PBEsol + Boltzmann transport run on fcc aluminum (100) surface with one adsorbed nitrogen atom per cell, surface cell area 128 Å² (remark: the same calculation in r2SCAN missed its lab check) finished: diffuseness 1 - p of electron scattering (share of drift momentum lost, 0 if specular) = 0.471, added resistivity times thickness per surface of a thick film = 4.99 μΩ cm nm, diffuse-scattering cross-section per defect = 51.3 Å², rise in resistivity times thickness over the clean surface's, scaled to one defect per nm² = 5.43 μΩ cm nm